[DD-PBE0] substitutional Cl at the O site in amorphous InGaZnO4, O site with initial bond lengths O–In = 2.06, 2.21, 2.24 Å and O–Zn = 2.16 Å (remark: a learned potential made the glass; not checked against measurements; one site in one model; the ion has left its site, so it's more like an interstitial near a neutral vacancy; includes a lasting rearrangement of the glass): (+1/-1) level's depth below the conduction band minimum = -0.02 eV